First-principles data

- underdense amorphous InGaZnO<sub>4</sub> of density 5.24 g/cm³, O vacancy (charge +1; the missing O was bonded to 2 In and 1 Ga; nearest metals Ga at 1.8 Å, In at 2.3 Å, In at 2.4 Å, Ga at 3.2 Å and In at 3.4 Å): DFT (r2SCAN) (remark: not checked against measurements; a learned potential made the glass; this form is never the stable one in HSE06) standard deviation of the complete electron paramagnetic resonance line shape from hyperfine coupling to indium, gallium and hydrogen nuclei 87.7 mT, root-mean-square width of the entire electron spin resonance spectrum arising from indium, gallium and hydrogen hyperfine interactions (neglecting the nucleus that broadens it most) 22.8 mT, spin participation number divided by the number of atoms in the cell (N ≈ 170) 0.034
- amorphous In-Ga-Zn-O (In:Ga:Zn = 1:3:6), O vacancy (charge +1; the missing O was bonded to 1 Ga and 3 Zn; nearest metals Zn at 1.7 Å, Zn at 2.0 Å, Zn at 2.6 Å, Ga at 2.7 Å and Ga at 3.4 Å): DFT (r2SCAN) (remark: not checked against measurements; a learned potential made the glass; this form is never the stable one in HSE06) standard deviation of the complete electron paramagnetic resonance line shape from hyperfine coupling to indium, gallium and hydrogen nuclei 3.4 mT, root-mean-square width of the entire electron spin resonance spectrum arising from indium, gallium and hydrogen hyperfine interactions (neglecting the nucleus that broadens it most) 2.7 mT, spin participation number divided by the number of atoms in the cell (N ≈ 150) 0.048
- amorphous In-Ga-Zn-O (In:Ga:Zn = 1:3:2), O vacancy (charge +1; the missing O was bonded to 2 In, 1 Ga and 1 Zn; nearest metals In at 2.0 Å, In at 2.0 Å, Ga at 2.2 Å, Zn at 2.5 Å and Zn at 3.6 Å): LAK on r2SCAN geometries (remark: not checked against measurements; a learned potential made the glass; this form is never the stable one in HSE06) standard deviation of the complete electron paramagnetic resonance line shape from hyperfine coupling to indium, gallium and hydrogen nuclei 410.8 mT, root-mean-square width of the entire electron spin resonance spectrum arising from indium, gallium and hydrogen hyperfine interactions (neglecting the nucleus that broadens it most) 94.3 mT, spin participation number divided by the number of atoms in the cell (N ≈ 170) 0.045
- Ga<sub>2</sub>O<sub>3</sub> with an amorphous structure, O vacancy holding one H (charge 0; as H on metal; the missing O was bonded to 3 Ga; nearest metals Ga at 1.8 Å, Ga at 2.0 Å, Ga at 2.1 Å, Ga at 3.2 Å and Ga at 3.4 Å): DFT (r2SCAN) (remark: not checked against measurements; a learned potential made the glass; this form is never the stable one in HSE06) standard deviation of the complete electron paramagnetic resonance line shape from hyperfine coupling to indium, gallium and hydrogen nuclei 85.2 mT, root-mean-square width of the entire electron spin resonance spectrum arising from indium, gallium and hydrogen hyperfine interactions (neglecting the nucleus that broadens it most) 22.4 mT, spin participation number divided by the number of atoms in the cell (N ≈ 180) 0.032
- amorphous GaZnO_x (Ga/Zn = 1/1), O vacancy (charge +1; the missing O was bonded to 2 Ga and 1 Zn; nearest metals Ga at 1.8 Å, Zn at 2.1 Å, Ga at 2.6 Å, Zn at 3.2 Å and Ga at 3.5 Å): DFT (r2SCAN) (remark: not checked against measurements; a learned potential made the glass; this form is never the stable one in HSE06) standard deviation of the complete electron paramagnetic resonance line shape from hyperfine coupling to indium, gallium and hydrogen nuclei 90.9 mT, root-mean-square width of the entire electron spin resonance spectrum arising from indium, gallium and hydrogen hyperfine interactions (neglecting the nucleus that broadens it most) 4.1 mT, spin participation number divided by the number of atoms in the cell (N ≈ 160) 0.033
- amorphous In-Ga-Zn-O (In:Ga:Zn = 3:1:2), interstitial H (charge 0; as H on metal; nearest metals Zn at 1.7 Å, In at 1.9 Å, In at 2.8 Å, Zn at 2.9 Å and Zn at 3.0 Å): LAK on r2SCAN geometries (remark: not checked against measurements; a learned potential made the glass; the structure isn't a minimum in HSE06; this form is never the stable one in HSE06) standard deviation of the complete electron paramagnetic resonance line shape from hyperfine coupling to indium, gallium and hydrogen nuclei 15.1 mT, root-mean-square width of the entire electron spin resonance spectrum arising from indium, gallium and hydrogen hyperfine interactions (neglecting the nucleus that broadens it most) 11.0 mT, spin participation number divided by the number of atoms in the cell (N ≈ 170) 0.064
- amorphous In-Ga-Zn oxide (In:Ga:Zn = 1:1:2), O vacancy (charge +1; the missing O was bonded to 1 In and 2 Zn; nearest metals Zn at 1.7 Å, Zn at 2.2 Å, In at 2.2 Å, Zn at 2.8 Å and In at 3.2 Å): HSE06 on r2SCAN geometries (remark: not checked against measurements; a learned potential made the glass; it may ionize in a larger cell; this form is never the stable one in HSE06) standard deviation of the complete electron paramagnetic resonance line shape from hyperfine coupling to indium, gallium and hydrogen nuclei 84.4 mT, root-mean-square width of the entire electron spin resonance spectrum arising from indium, gallium and hydrogen hyperfine interactions (neglecting the nucleus that broadens it most) 21.1 mT, spin participation number divided by the number of atoms in the cell (N ≈ 160) 0.079
- amorphous In-Ga oxide (In:Ga = 1:5), O vacancy holding one H (charge 0; as H on metal; the missing O was bonded to 3 Ga; nearest metals Ga at 1.8 Å, Ga at 1.9 Å, Ga at 2.2 Å, Ga at 3.3 Å and In at 3.9 Å): LAK on r2SCAN geometries (remark: not checked against measurements; a learned potential made the glass; the structure isn't a minimum in HSE06; this form is never the stable one in HSE06) standard deviation of the complete electron paramagnetic resonance line shape from hyperfine coupling to indium, gallium and hydrogen nuclei 571.0 mT, root-mean-square width of the entire electron spin resonance spectrum arising from indium, gallium and hydrogen hyperfine interactions (neglecting the nucleus that broadens it most) 12.2 mT, spin participation number divided by the number of atoms in the cell (N ≈ 180) 0.030
- amorphous In-Ga-Zn-O (In:Ga:Zn = 2:1:2), O vacancy (charge +1; the missing O was bonded to 2 In, 1 Ga and 1 Zn; nearest metals Ga at 1.8 Å, Zn at 1.9 Å, In at 2.7 Å, In at 2.8 Å and Zn at 3.3 Å): LAK on r2SCAN geometries (remark: not checked against measurements; a learned potential made the glass; this form is never the stable one in HSE06) standard deviation of the complete electron paramagnetic resonance line shape from hyperfine coupling to indium, gallium and hydrogen nuclei 37.6 mT, root-mean-square width of the entire electron spin resonance spectrum arising from indium, gallium and hydrogen hyperfine interactions (neglecting the nucleus that broadens it most) 9.6 mT, spin participation number divided by the number of atoms in the cell (N ≈ 160) 0.061
- amorphous InGaO_x (In/Ga = 1/2), O vacancy holding two H (charge +1; as two H on metals; the missing O was bonded to 1 In and 2 Ga; nearest metals Ga at 1.8 Å, In at 2.4 Å, In at 3.1 Å, Ga at 3.3 Å and Ga at 3.4 Å): LAK on r2SCAN geometries (remark: not checked against measurements; a learned potential made the glass; this form is never the stable one in HSE06) standard deviation of the complete electron paramagnetic resonance line shape from hyperfine coupling to indium, gallium and hydrogen nuclei 21.4 mT, root-mean-square width of the entire electron spin resonance spectrum arising from indium, gallium and hydrogen hyperfine interactions (neglecting the nucleus that broadens it most) 15.8 mT, spin participation number divided by the number of atoms in the cell (N ≈ 180) 0.016
- amorphous In-Ga-Zn oxide (In:Ga:Zn = 1:1:4), O vacancy holding two H (charge +1; as two H on metals; the missing O was bonded to 2 In and 2 Zn; nearest metals Zn at 2.0 Å, In at 2.0 Å, Zn at 2.2 Å, In at 2.9 Å and Ga at 3.0 Å): HSE06 on r2SCAN geometries (remark: not checked against measurements; a learned potential made the glass; the structure isn't a minimum in HSE06; this form is never the stable one in HSE06) standard deviation of the complete electron paramagnetic resonance line shape from hyperfine coupling to indium, gallium and hydrogen nuclei 18.3 mT, root-mean-square width of the entire electron spin resonance spectrum arising from indium, gallium and hydrogen hyperfine interactions (neglecting the nucleus that broadens it most) 10.9 mT, spin participation number divided by the number of atoms in the cell (N ≈ 160) 0.040
- amorphous InGaO_x (In/Ga = 1/1), O vacancy (charge +1): LAK on r2SCAN geometries (remark: not checked against measurements; a learned potential made the glass; such forms are almost never the stable ones; some sites may ionize in a larger cell; some sites aren't minima in HSE06) square root of the second central moment of the full In, Ga and H EPR hyperfine pattern (mean over 26 sites) 225.2 mT, SD of the complete ESR hyperfine pattern from In, Ga and H (minimum of 26 sites) 48.1 mT, σ of the entire EPR pattern (In, Ga and H hfs), max of 26 sites 806.5 mT, 1σ variation in the total rms hyperfine broadening of the ESR spectrum by In, Ga and H nuclei over 26 sites 202.8 mT
- amorphous InZnO_x (In/Zn = 1/2), interstitial H (charge 0; as H on metal; nearest metals Zn at 1.7 Å, In at 2.1 Å, In at 2.5 Å, Zn at 2.9 Å and Zn at 3.0 Å): HSE06 on r2SCAN geometries (remark: not checked against measurements; a learned potential made the glass; the structure isn't a minimum in HSE06; this form is never the stable one in HSE06) standard deviation of the complete electron paramagnetic resonance line shape from hyperfine coupling to indium, gallium and hydrogen nuclei 25.2 mT, root-mean-square width of the entire electron spin resonance spectrum arising from indium, gallium and hydrogen hyperfine interactions (neglecting the nucleus that broadens it most) 16.7 mT, spin participation number divided by the number of atoms in the cell (N ≈ 160) 0.044
- amorphous In-Ga-Zn-O (In:Ga:Zn = 5:1:6), O vacancy (charge +1; the missing O was bonded to 1 In and 3 Zn; nearest metals Zn at 1.8 Å, In at 2.0 Å, Zn at 2.5 Å, Zn at 2.8 Å and Zn at 3.7 Å): HSE06 on r2SCAN geometries (remark: not checked against measurements; a learned potential made the glass; it may ionize in a larger cell; this form is never the stable one in HSE06) standard deviation of the complete electron paramagnetic resonance line shape from hyperfine coupling to indium, gallium and hydrogen nuclei 301.4 mT, root-mean-square width of the entire electron spin resonance spectrum arising from indium, gallium and hydrogen hyperfine interactions (neglecting the nucleus that broadens it most) 9.4 mT, spin participation number divided by the number of atoms in the cell (N ≈ 160) 0.038
- amorphous In-Zn oxide (In:Zn = 1:5), interstitial H (charge 0; as H on metal; nearest metals Zn at 1.7 Å, Zn at 1.7 Å, Zn at 2.4 Å, Zn at 2.7 Å and Zn at 2.8 Å): HSE06 on r2SCAN geometries (remark: not checked against measurements; a learned potential made the glass; this form is never the stable one in HSE06) standard deviation of the complete electron paramagnetic resonance line shape from hyperfine coupling to indium, gallium and hydrogen nuclei 12.4 mT, root-mean-square width of the entire electron spin resonance spectrum arising from indium, gallium and hydrogen hyperfine interactions (neglecting the nucleus that broadens it most) 1.1 mT, spin participation number divided by the number of atoms in the cell (N ≈ 150) 0.055
- amorphous InZnO_x (In/Zn = 1/3), interstitial H (charge 0; as H on metal; nearest metals Zn at 1.7 Å, Zn at 2.1 Å, Zn at 2.8 Å, Zn at 3.0 Å and Zn at 3.1 Å): LAK on r2SCAN geometries (remark: not checked against measurements; a learned potential made the glass; the structure isn't a minimum in HSE06; this form is never the stable one in HSE06) standard deviation of the complete electron paramagnetic resonance line shape from hyperfine coupling to indium, gallium and hydrogen nuclei 16.3 mT, root-mean-square width of the entire electron spin resonance spectrum arising from indium, gallium and hydrogen hyperfine interactions (neglecting the nucleus that broadens it most) 4.8 mT, spin participation number divided by the number of atoms in the cell (N ≈ 150) 0.045
- amorphous Ga-Zn oxide (Ga:Zn = 2:1), O vacancy holding two H (charge +1; as two H on metals; the missing O was bonded to 2 Ga and 1 Zn; nearest metals Zn at 1.8 Å, Ga at 1.9 Å, Ga at 2.2 Å, Ga at 3.0 Å and Ga at 3.3 Å): HSE06 on r2SCAN geometries (remark: not checked against measurements; a learned potential made the glass; the structure isn't a minimum in HSE06; this form is never the stable one in HSE06) standard deviation of the complete electron paramagnetic resonance line shape from hyperfine coupling to indium, gallium and hydrogen nuclei 16.3 mT, root-mean-square width of the entire electron spin resonance spectrum arising from indium, gallium and hydrogen hyperfine interactions (neglecting the nucleus that broadens it most) 9.4 mT, spin participation number divided by the number of atoms in the cell (N ≈ 170) 0.042
- amorphous Ga-Zn oxide (Ga:Zn = 1:5), O vacancy (charge +1; the missing O was bonded to 1 Ga and 3 Zn; nearest metals Ga at 1.8 Å, Zn at 2.3 Å, Zn at 2.3 Å, Zn at 2.4 Å and Zn at 3.5 Å): LAK on r2SCAN geometries (remark: not checked against measurements; a learned potential made the glass; this form is never the stable one in HSE06) standard deviation of the complete electron paramagnetic resonance line shape from hyperfine coupling to indium, gallium and hydrogen nuclei 70.3 mT, root-mean-square width of the entire electron spin resonance spectrum arising from indium, gallium and hydrogen hyperfine interactions (neglecting the nucleus that broadens it most) 0.8 mT, spin participation number divided by the number of atoms in the cell (N ≈ 150) 0.045
- amorphous In-Ga-Zn-O (In:Ga:Zn = 1:4:1), O vacancy (charge +1; the missing O was bonded to 1 In and 2 Ga; nearest metals Ga at 1.8 Å, Ga at 1.9 Å, In at 2.2 Å, Ga at 3.0 Å and Ga at 3.2 Å): LAK on r2SCAN geometries (remark: not checked against measurements; a learned potential made the glass; this form is never the stable one in HSE06) standard deviation of the complete electron paramagnetic resonance line shape from hyperfine coupling to indium, gallium and hydrogen nuclei 48.4 mT, root-mean-square width of the entire electron spin resonance spectrum arising from indium, gallium and hydrogen hyperfine interactions (neglecting the nucleus that broadens it most) 16.4 mT, spin participation number divided by the number of atoms in the cell (N ≈ 170) 0.045